According to rev-vdW-DF2, the reaction Ir(MeCp)(cod)* → Ir(cyclo[C(CH2)CHCHCHCH])(cod)* + H* on Ir(100) (cod: 1,5-cyclooctadiene) (remark: this method missed its lab check) has a barrier height from the adsorbed reactant to the transition state of 0.56 eV and a transition-state energy referenced to the vapor-phase reactant of -1.14 eV.

At the HSE06-D3(BJ)//r2SCAN+rVV10 level, the reaction Y(CO)* + 3 F* → Y vacancy + YF3(CO)(g) at a top Y atom (originally bonded to 8 F) on YF3(010) (1.66 nm² cell) (remark: not checked against measurements) shows an E_des of the etch product of 5.87 eV.

According to r2SCAN with half a core hole, an O atom (neighbours Zn at 2.09 Å (which has 4 O), In at 2.11 Å (5 O), In at 2.19 Å (6 O), In at 2.22 Å (5 O); 2.65 Å from the defect) at an O vacancy (charge 0; the missing O was bonded to 2 In and 1 Ga; nearest metals Ga at 1.7 Å, In at 2.0 Å, In at 2.5 Å, Zn at 2.9 Å and In at 3.0 Å) in amorphous InGaZnO4 (cooled at 270 K/ps) (1 eV broadening, energy scale calibrated to ZnO's measured peak) (remark: not checked against measurements; a learned potential made the glass) has an oxygen K-edge photoabsorption cross section at peak 1 of 3 of 0.93 Mb, an O K-edge XAS intensity at the top of peak 2 of 3 (as a cross section) of 0.92 Mb and an O K-edge NEXAFS cross section at the 3rd of 3 maxima of 1.03 Mb.

At the PBEsol on HSE06 geometries level, Mg on Hf's site next to Si on Hf's site in HfZrO4 (Pc) (polar orthorhombic phase, Hf and Zr in alternate (001) planes, charge -1, spin 1/2, about C1 symmetry, nucleus: Hf with 7 O at 2.08 to 2.22 Å, 3.51 Å from the atom with the most spin) (remark: this charge is never the stable one; the isotropic part lacks core polarization) shows an isotropic component of the ¹⁷⁷Hf hyperfine tensor of -8.10 MHz and a ¹⁷⁷Hf anisotropic hyperfine parameter b (A∥ = a + 2b) of 0.17 MHz.

According to r2SCAN on r2SCAN+rVV10 geometries, a surface Si atom (bonded to 4 Ni and Si, and to Al of the adsorbate; 0.2 Å above the adsorbate-free surface's top heavy atom) beside intact adsorbed AlMeCl2 on bare NiSi(010), in the setting Pnma, whose b is the shortest axis (coverage 0.89 per nm²) (remark: the thin slab distorts; the surface is metastable, as it has a lower form; at best metastable, as a reacted form is lower) has a ground-state q_Bader(Si) of -0.30 e and a Bader charge on Si in the core-hole state, including the charge of the hole of -0.94 e.

According to HSE06 on r2SCAN geometries, a Ga atom (bonded to 4 O at 1.78 to 1.90 Å) in a-InGaO (In:Ga = 1:2) (non-defective cell, melt-quench realization 3) (remark: such values missed their lab check; a learned potential made the glass) has a NQCC C_Q for Ga-71 of -28.9 MHz.

According to HSE06 on r2SCAN geometries, an O atom (bonded to 4 Zn at 1.95 to 2.08 Å) in a-GaZnO (Ga:Zn = 1:5) (non-defective cell, melt-quench realization 3) (remark: such values missed their lab check; a learned potential made the glass) has a ¹⁷O quadrupole coupling constant (C_Q) of 1.77 MHz.

According to r2SCAN with HSE06 band edges, Ag incorporated on the Dy sublattice in dysprosia (Ia-3) (Wyckoff 8a site with 6 O neighbours, mean distance 2.28 Å, under the most favourable growth conditions, Δμ_Ag = 0 eV and Δμ_Dy = -7.83 eV relative to the elemental phases) (remark: an unsure finite-size correction; the guest's 4f shell is frozen; not checked against measurements) has a defect formation energy at the valence band maximum (q = -4) of 18.49 eV.

According to r2SCAN+rVV10//rev-vdW-DF2, the reaction RuCp2* → Ru(Cp)* + (Cp)* on Al-terminated RuAl(100) precovered with 16.1 H per nm² (1.61 nm² cell) (remark: the same calculation in rev-vdW-DF2 missed its lab check on clean surfaces' barriers; any barrier to entering the layer is left out; the saddle is mainly another motion than the bond's breaking) has a transition-state energy referenced to the vapor-phase reactant of -0.01 eV.

According to PBE0-D3(BJ)//ωB97X-D3(BJ), the gas-phase ion-pair formation e⁻ + YCl2(OtBu) → YCl(OtBu)⁺ + Cl⁻ + e⁻ (remark: not checked against measurements) has a thermochemical threshold at 0 K of 7.53 eV.

According to HSE06 + a hydrogenic model with r2SCAN's band mass, a substitutional K impurity at the Ge site (KGe) in Ge₄Se₃S (No. 2) (ordered alloy, Wyckoff 2i, site coordination 1 S + 2 Se, d_avg = 2.53 Å) (remark: not checked against measurements) has a (0/1−) defect level above the top of the valence band of 0.04 eV and a (0/1−) defect level below the bottom of the conduction band of 1.42 eV.

At the r2SCAN level, an O atom (bonded to 2 In, 1 Ga and 1 Zn at 1.83 to 2.29 Å) in amorphous mixed oxide of indium, gallium and zinc in the atomic proportions 3:2:1 (non-defective cell, melt-quench realization 5) (remark: such values missed their lab check; a learned potential made the glass) shows a ¹⁷O quadrupole coupling constant (C_Q) of -3.89 MHz and an EFG tensor asymmetry of 0.29.

At the HSE06 level, a substitutional vanadium impurity at the Zr site in m-ZrO₂ (charge +2, spin 1/2, about C1 symmetry, nucleus: Zr with 7 O at 2.03 to 2.23 Å, 2.22 Å from the atom with the most spin) (remark: not checked against measurements; a lower, rearranged state exists) shows a quadrupole interaction constant eQV_zz/h for zirconium-91 of -35.2 MHz and an asymmetry parameter of the electric-field-gradient (EFG) tensor of 0.11.

According to r2SCAN+rVV10, CoCp2 adsorbed on bare In0.5Ga0.5As(110) (0.69 intact molecules per nm²) (remark: the alloy is an ordered stand-in) has an E_def,surf of 0.10 eV, an adsorbate preparation energy of 0.12 eV, an adsorbate-surface interaction energy relative to the deformed fragments of -1.26 eV and an E_ads,nl (nonlocal dispersion part of the adsorption energy) of -0.43 eV.

At the HSE06 + one-dimensional multiphonon theory level, N on O's site in anatase TiO2 (I41/amd) (net spin 2 μB at charge +3 and 1 μB at charge +2, in a metastable form at charge +2) (remark: one charge is never the lowest (negative U); from an extrapolated curve; such values missed their lab check badly, and real capture can be far faster) shows an electron-capture cross section of the +3 charge state at 300 K, direct multiphonon process of 2.5e-14 cm², an electron-capture cross section of the +3 charge state at 150 K, direct multiphonon process of 5.1e-14 cm², an electron-capture cross section of the +3 charge state at 450 K, direct multiphonon process of 1.5e-14 cm², a direct multiphonon rate coefficient for electron capture at T = 300 K into the defect with initial charge q = +3 of 3.1e-07 cm³/s and a local Arrhenius activation energy of the electron-capture cross-section σn at about 300 K, trap charge +3 before capture of -0.03 eV.

At the RPBE ΔSCF on r2SCAN+rVV10 geometries level, a Hf atom (in C13H17HfO; bonded to O and 10 C, and to O of the surface) of reacted Hf(MeCp)2Me(OMe) (split into C13H17HfO (on Mo and O) and CH3 (on Mo)) on Mo(110)-(2×1) with 0.5 ML of O in threefold hollow sites (adsorbed at a surface density of 0.55 × 10¹⁴ per cm²) (remark: its lab check passed, but had no case like this; its calibration, in a metal, may not carry over; other products may be lower; less sure for a transition metal in a compound) shows a Hf 4f7/2 core-level binding energy relative to EF (calibrated against one experimental peak) of 16.06 eV.